DFT results

DFT (r2SCAN) predicts that InZn2Gd2 (space group P4/mbm) has a lowest zone-centre optic mode frequency (negative when imaginary) of 57.47 cm⁻¹. DFT-PBEsol gives Al4N3P (space group Cm) a lowest zone-centre optic mode frequency (negative when imaginary) of 140.6 cm⁻¹, a strong-absorption onset (α = 10 μm⁻¹) of 3.630 eV, a reflectivity R(λ = 589 nm) of 22.12 %, a refractive index at 589 nm of 2.766, an imaginary refractive index (589 nm) of 0.152 and a refractive index at 193 nm of 2.631. PET-OMat-S (machine-learned potential) gives Sr3Ag2Zn2P4 (space group P-3m1) a lowest zone-centre optic mode frequency (negative when imaginary) of 47.56 cm⁻¹. PET-OMat-S (machine-learned potential) gives Pb2H3I (space group P-3m1) a lowest zone-centre optic mode frequency (negative when imaginary) of -519.4 cm⁻¹. PET-OMAD-S (machine-learned potential) predicts that In3P2Sb (space group P31m) has a lowest zone-centre optic mode frequency (negative when imaginary) of 41.18 cm⁻¹. PET-OMAD-S (machine-learned potential) gives TaRu5Al4 (space group P4/mmm) a lowest zone-centre optic mode frequency (negative when imaginary) of 69.23 cm⁻¹. DFT-PBEsol predicts that Sc3NiGa3Ge2 (space group P-62m) has a lowest zone-centre optic mode frequency (negative when imaginary) of 116.7 cm⁻¹. PET-MAD-S 1.6 (machine-learned potential) predicts that As3InS6 (space group Cmc2_1) has a lowest zone-centre optic mode frequency (negative when imaginary) of 26.36 cm⁻¹. PET-OMAD-S (machine-learned potential) predicts that SiSn (space group P63mc) has a lowest zone-centre optic mode frequency (negative when imaginary) of 47.03 cm⁻¹. PET-OMat-S (machine-learned potential) predicts that ordered GaSbTe2.5Se0.5 (space group P1) has a lowest zone-centre optic mode frequency (negative when imaginary) of 39.65 cm⁻¹. PET-OMat-S (machine-learned potential) gives ordered PbS0.2Se0.6Te0.2 (space group R3m) a lowest zone-centre optic mode frequency (negative when imaginary) of 18.49 cm⁻¹. PET-OMat-S (machine-learned potential) predicts that ordered Cd0.875Hg0.125Se0.875Te0.125 (space group P3m1) has a lowest zone-centre optic mode frequency (negative when imaginary) of 16.05 cm⁻¹. SevenNet-0 (machine-learned potential) gives LuLa5As6 (space group C2/m) a lowest zone-centre optic mode frequency (negative when imaginary) of 61.48 cm⁻¹. DFT (r2SCAN) gives Cd6SSeTe4 (space group Cm) a lowest zone-centre optic mode frequency (negative when imaginary) of 26.48 cm⁻¹. rVV10 predicts that HfSHCl (space group R3m) has a lowest zone-centre optic mode frequency (negative when imaginary) of 166.7 cm⁻¹. PET-MAD-S 1.6 (machine-learned potential) gives KRb5Ag2Br4 (space group C2/m) a lowest zone-centre optic mode frequency (negative when imaginary) of 22.21 cm⁻¹. hybrid DFT (HSE06) predicts that Zn2Mg2Sr (space group I4/mmm) has a lowest zone-centre optic mode frequency (negative when imaginary) of 96.49 cm⁻¹. MACE-MPA-0+D3(BJ) (machine-learned potential) gives As2OS2 (space group C2/m) a lowest zone-centre optic mode frequency (negative when imaginary) of -120.2 cm⁻¹. MACE-MPA-0 (machine-learned potential) predicts that Cu3MnTi4 (space group P4/mmm) has a lowest zone-centre optic mode frequency (negative when imaginary) of 69.78 cm⁻¹. SevenNet-0 (machine-learned potential) predicts that ordered PbSe0.8Te0.2 (space group R3m) has a lowest zone-centre optic mode frequency (negative when imaginary) of 12.05 cm⁻¹. SevenNet-l3i5 (machine-learned potential) gives Hf2MnPt9 (space group P4/mmm) a lowest zone-centre optic mode frequency (negative when imaginary) of 52.03 cm⁻¹. DFT-PBEsol predicts that Al4CoNi2 (space group P4/mmm) has a lowest zone-centre optic mode frequency (negative when imaginary) of 171.2 cm⁻¹. When AgInSe2 (I-42d) is measured, the size of the birefringence is 0.003 (ne > no). When AgInSe2 (chalcopyrite, I-42d) is measured, the electronic permittivity is 7.2 and the refractive index is 2.62 (at 10600 nm). DFT-PBEsol predicts that silver indium diselenide (AgInSe2) (space group P4_2/m) (remark: doubtful: it relaxed to a cell whose proportions differ from the given one's by over 8%) has a lowest zone-centre optic mode frequency (negative when imaginary) of 38.95 cm⁻¹, an average ε∞ of 5.451, a n_avg (long-wavelength limit, mean over directions) of 2.335 and a linear birefringence (e-ray index minus o-ray index) of 0.268. MACE-MPA-0 (machine-learned potential) predicts that Co2Ru3Mo3 (space group Pmm2) has a lowest zone-centre optic mode frequency (negative when imaginary) of 71.70 cm⁻¹.